First-principles data

We ran r²SCAN on HSE06 geometries on Be_Al in sapphire (Al2O3) (charge 0, spin 1/2, about C1 symmetry, nucleus: O with 3 Al at 1.87 to 2.00 Å, with the most spin) (remark: in a test radical the isotropic part was over 25% off the all-electron value) and found that its isotropic ¹⁷O hyperfine coupling a is -88.5 MHz and its axial ¹⁷O hyperfine coupling b (A∥ = a + 2b) is -106 MHz.

We ran DD-PBE0 on HSE06 geometries on the Mg_Hf–N_O complex in ferroelectric orthorhombic HfO2 (charge +2, spin 1/2, on the O site with 3 Hf at a mean 2.10 Å, about C1 symmetry, nucleus: O with 1 N at 1.34 Å, 1 Mg at 2.09 Å and 2 Hf at 2.39 to 2.83 Å, 1.34 Å from the atom with the most spin) (remark: the electron may be partly the host's own) and found that its isotropic ¹⁷O hyperfine coupling a is -20.5 MHz, its axial ¹⁷O hyperfine coupling b (A∥ = a + 2b) is -36.5 MHz, its quadrupole coupling eQVzz/h of ¹⁷O is -12.3 MHz and its net spin on the atom (in its Voronoi cell) is 0.198 electrons.

When Li_Mg in MgO (charge 0, spin 1/2, about C4v symmetry, nucleus: O with 5 Mg at 2.14 to 2.21 Å and 1 Li at 2.30 Å, with the most spin) is calculated with PBEsol on HSE06 geometries (remark: HSE06, which gave the structure, may spread the hole too far), the isotropic ¹⁷O hyperfine coupling a is -14.8 MHz, the axial ¹⁷O hyperfine coupling b (A∥ = a + 2b) is -48.0 MHz, the quadrupole coupling eQVzz/h of ¹⁷O is -5.84 MHz and the net spin on the atom (in its Voronoi cell) is 0.325 electrons.

When Zn_Y in cubic Y2O3 (charge -2, spin 1/2, on the Y site with 6 O at a mean 2.28 Å, about C1 symmetry, nucleus: O with 4 Y at 2.22 to 2.29 Å, 3.67 Å from the atom with the most spin) is calculated with PBEsol on HSE06 geometries (remark: this charge is never the stable one), the isotropic ¹⁷O hyperfine coupling a is -14.6 MHz, the axial ¹⁷O hyperfine coupling b (A∥ = a + 2b) is -3.40 MHz, the quadrupole coupling eQVzz/h of ¹⁷O is -0.89 MHz and the net spin on the atom (in its Voronoi cell) is 0.052 electrons.

We ran DD-PBE0 on HSE06 geometries on Y on Zr's site next to interstitial H in HfZrO4 (Pc) (polar orthorhombic phase, Hf and Zr in alternate (001) planes, charge -1, spin 1/2, about C1 symmetry, nucleus: O with 1 H at 1.01 Å, 2 Hf at 2.11 to 2.25 Å and 1 Y at 2.36 Å, 3.32 Å from the atom with the most spin) (remark: this charge is never the stable one) and found that its isotropic ¹⁷O hyperfine coupling a is -83.2 MHz, its axial ¹⁷O hyperfine coupling b (A∥ = a + 2b) is -11.5 MHz, its quadrupole coupling eQVzz/h of ¹⁷O is -6.11 MHz and its net spin on the atom (in its Voronoi cell) is 0.070 electrons.

When the Ca_Ga–Li_Ga complex in monoclinic Ga2O3 (charge -2, spin 1/2, on the Ga site with 4 O at a mean 1.84 Å and the Ga site with 6 O at a mean 2.00 Å, about C1 symmetry, nucleus: O with 2 Ga at 1.78 to 1.84 Å and 1 Li at 1.84 Å, 2.66 Å from the atom with the most spin) is calculated with DD-PBE0 on HSE06 geometries, the isotropic ¹⁷O hyperfine coupling a is -11.5 MHz, the axial ¹⁷O hyperfine coupling b (A∥ = a + 2b) is -8.34 MHz, the quadrupole coupling eQVzz/h of ¹⁷O is -5.67 MHz and the net spin on the atom (in its Voronoi cell) is 0.046 electrons.

When the Nb_Zr–V_O complex in monoclinic ZrO2 (charge +2, spin 1/2, on the O site with 3 Zr at a mean 2.09 Å, about C1 symmetry, nucleus: O with 2 Zr at 2.04 to 2.15 Å and 1 Nb at 2.10 Å, 2.1 Å from the atom with the most spin) is calculated with DFT-HSE06, the isotropic ¹⁷O hyperfine coupling a is 3.43 MHz, the axial ¹⁷O hyperfine coupling b (A∥ = a + 2b) is -3.87 MHz, the quadrupole coupling eQVzz/h of ¹⁷O is 2.26 MHz, the field-gradient asymmetry η is 0.89 and the net spin on the atom (in its Voronoi cell) is 0.039 electrons.

When the La_Zr–H_i complex in zircon-type ZrSiO4 (charge -1, spin 1/2, about C1 symmetry, nucleus: O with 1 Si at 1.60 Å and 2 Zr at 2.15 to 2.20 Å, 2.15 Å from the atom with the most spin) is calculated with PBEsol on HSE06 geometries (remark: this charge is never the stable one), the isotropic ¹⁷O hyperfine coupling a is 5.05 MHz, the axial ¹⁷O hyperfine coupling b (A∥ = a + 2b) is -1.29 MHz and the net spin on the atom (in its Voronoi cell) is 0.030 electrons.